Computed values

Q: What does r²SCAN give for the (0001) surface of Ga2Al7 (R-3m)?
A: The ΔE_Cl* (r2SCAN) is -0.61 eV.

Q: What does r²SCAN give for the ZnAl (10-14) surface (R-3m) (slab: large)?
A: The ΔE_Cl* (r2SCAN) is -1.32 eV.

Q: What does r²SCAN give for Ti2ZnAl (P4/mmm) (slab: large) (remark: −2.35 eV on another face)?
A: The ΔE_Cl* (r2SCAN) is -3.18 eV.

Task: estimate the r²SCAN result for the NiPt3 (0001) surface (P-3m1) (slab: large).
Answer: ΔE_Cl* (r2SCAN) -0.52 eV